Simulation summary

When a single W adatom on the Ta_0.75Si_0.25 top layer of Ta(110) is calculated with r2SCAN+rVV10 (remark: the added element's arrangement is assumed), the shortest interatomic distance to Ta at the top of the lowest hopping barrier is 2.43 Å, the height above the topmost atom of the clean surface at the saddle point of the lowest-barrier hop is 1.79 Å, the QTAIM (Bader) charge at the saddle point of the lowest-barrier hop is -0.48 e and the absolute Hirshfeld spin moment of the adatom at the saddle point of the easiest hop is 0.70 Bohr magnetons.